formula, functional, remark, result
bcc Li(110)/tetragonal BaNb4O6(001) interface, r2SCAN+rVV10, -, work of separation 1.83 J/m²; shortest distance across 1.86 Å; contact potential 0.09 eV
"Ni3Si/Si(001) metal-semiconductor junction, with Te segregated at the interface", r2SCAN with HSE06 band edges, this method failed its lab check, electron barrier 0.22 eV; hole barrier 0.90 eV